First-principles data

Formula & Space group & Case & Functional & Remark & Surface energy [J/m²] \\
\hline
tetragonal ZrCo4Ge6 & I-42m & (001) slab, 8.5 Å thick layer & DFT-HSE06 & doubtful: it includes the strain energy of another functional's geometry & 1.45 \\